Computed values

According to r²SCAN, Fe2Ni5Pd5 [#47] (1/1 superlattice) has a crystallographic density Dx of 10.16 g/cm³, a mean distance to the closest neighbouring atom of 2.566 angstrom, a lattice constant a of 3.605 angstrom, a lattice parameter b of 3.787 angstrom, a unit cell dimension c of 11.22 angstrom and an average distance from Ni to its 12 nearest neighbors of 2.621 angstrom.

At the PBEsol level, NbWFe2Co8 [P-4m2] (2 + 2 superlattice) shows a crystallographic density Dx of 10.44 g/cm³, a mean distance to the closest neighbouring atom of 2.403 angstrom, a lattice constant a of 4.589 angstrom, a unit cell dimension c of 12.99 angstrom, an average distance from Nb to its 16 nearest neighbors of 2.736 angstrom and an average distance from W to its 16 nearest neighbors of 2.708 angstrom.

According to PBEsol, HgAsP [#57] (2/2 superlattice) has a crystallographic density Dx of 7.694 g/cm³, a mean distance to the closest neighbouring atom of 2.625 angstrom, a lattice constant a of 6.886 angstrom, a lattice parameter b of 5.880 angstrom, an average distance from P to its 3 nearest neighbors of 2.290 angstrom and an average distance from As to its 3 nearest neighbors of 2.467 angstrom.

At the r²SCAN level, Hg2Cd2S2TeSe [#160] (1/1 superlattice) shows a crystallographic density Dx of 6.426 g/cm³, a mean distance to the closest neighbouring atom of 2.608 angstrom, a lattice constant a of 4.340 angstrom, a unit cell dimension c of 42.60 angstrom, an average distance from Te to its 4 nearest neighbors of 2.787 angstrom and an average distance from Se to its 4 nearest neighbors of 2.668 angstrom.

At the r2SCAN+D3(BJ) level, Ac2H2ClFI2 [#160] (2/2 superlattice) shows a crystallographic density Dx of 6.170 g/cm³, a mean distance to the closest neighbouring atom of 2.765 angstrom, a lattice constant a of 4.265 angstrom, a unit cell dimension c of 78.34 angstrom, an average distance from Cl to its 6 nearest neighbors of 2.998 angstrom and an average distance from F to its 6 nearest neighbors of 2.634 angstrom.

At the r²SCAN level, TaMnO2F4 [#123] (1/1 superlattice) shows a crystallographic density Dx of 4.812 g/cm³, a mean distance to the closest neighbouring atom of 1.924 angstrom, a lattice constant a of 4.001 angstrom, a unit cell dimension c of 7.412 angstrom, an average distance from Ta to its 6 nearest neighbors of 1.947 angstrom and an average distance from Mn to its 6 nearest neighbors of 1.956 angstrom.

At the r2SCAN+D3(BJ) level, Zr2TiSnS2Se6 [Cm] (2 + 2 superlattice) shows a crystallographic density Dx of 5.036 g/cm³, a mean distance to the closest neighbouring atom of 2.575 angstrom, a lattice constant a of 13.83 angstrom, a lattice parameter b of 3.702 angstrom, a unit cell dimension c of 22.93 angstrom and a β (conventional cell) of 94.79 degrees.

According to HSE06+D3, Janus SnSeS [#156] (1/1 superlattice) has a crystallographic density Dx of 5.091 g/cm³, a mean distance to the closest neighbouring atom of 2.615 angstrom, a lattice constant a of 3.731 angstrom, a unit cell dimension c of 6.218 angstrom, an average distance from Se to its 3 nearest neighbors of 2.671 angstrom and an average distance from S to its 3 nearest neighbors of 2.587 angstrom.

At the r²SCAN level, Pd2AgHg [#123] shows a crystallographic density Dx of 12.89 g/cm³, a mean distance to the closest neighbouring atom of 2.792 angstrom, a lattice constant a of 3.283 angstrom, a unit cell dimension c of 6.230 angstrom and an average distance from Hg to its 8 nearest neighbors of 2.803 angstrom.

At the PBEsol level, Fe4PtNi [#191] shows a crystallographic density Dx of 11.55 g/cm³, a mean distance to the closest neighbouring atom of 2.364 angstrom, a lattice constant a of 4.010 angstrom, a unit cell dimension c of 4.925 angstrom and an average distance from Fe to its 11 nearest neighbors of 2.509 angstrom.

According to r²SCAN, CrV2C [Cmcm] has a crystallographic density Dx of 6.679 g/cm³, a mean distance to the closest neighbouring atom of 2.148 angstrom, a lattice constant a of 2.914 angstrom, a lattice parameter b of 8.306 angstrom, a unit cell dimension c of 6.817 angstrom and an average distance from Cr to its 15 nearest neighbors of 2.622 angstrom.

At the PBEsol level, Nb2RuPt3 [#166] shows a crystallographic density Dx of 15.12 g/cm³, a mean distance to the closest neighbouring atom of 2.712 angstrom, a lattice constant a of 5.127 angstrom, a unit cell dimension c of 12.62 angstrom and an average distance from Pt to its 6 nearest neighbors of 2.566 angstrom.

At the r²SCAN level, Mn2FeIr2CoAlGa [#115] (2/2 superlattice) shows a crystallographic density Dx of 11.10 g/cm³, an average distance from Ga to its 8 nearest neighbors of 2.585 angstrom and an average distance from Al to its 8 nearest neighbors of 2.575 angstrom.

According to r²SCAN, Ba6SnGeO2 [#123] (1/1 superlattice) has a crystallographic density Dx of 5.466 g/cm³, a mean distance to the closest neighbouring atom of 2.931 angstrom, a lattice constant a of 7.665 angstrom, a unit cell dimension c of 5.415 angstrom, an average distance from Sn to its 12 nearest neighbors of 3.849 angstrom and an average distance from Ge to its 12 nearest neighbors of 3.814 angstrom.

At the PBEsol level, Hf4MnFeIr2 [#123] (1/1 superlattice) shows a crystallographic density Dx of 15.62 g/cm³, a mean distance to the closest neighbouring atom of 2.753 angstrom, a lattice constant a of 4.497 angstrom, a unit cell dimension c of 6.357 angstrom, an average distance from Fe to its 8 nearest neighbors of 2.752 angstrom and an average distance from Mn to its 8 nearest neighbors of 2.755 angstrom.

According to r²SCAN, ZnSnTe2 [R-3m] (2 + 2 superlattice) has a crystallographic density Dx of 6.611 g/cm³, a mean distance to the closest neighbouring atom of 2.997 angstrom, a lattice constant a of 4.260 angstrom, a unit cell dimension c of 42.12 angstrom, an average distance from Sn to its 6 nearest neighbors of 3.128 angstrom and an average distance from Zn to its 6 nearest neighbors of 2.922 angstrom.